Calculated properties

formula; space group; functional; formation energy [eV per atom]
Sc2Rh3Zn; P-3m1; r²SCAN; -0.94
Y₂PtGa₃; #8; r²SCAN; -0.96
Y₂CoC; #71; r²SCAN; -0.30
LiHf3N4; I4/mmm; r²SCAN; -1.81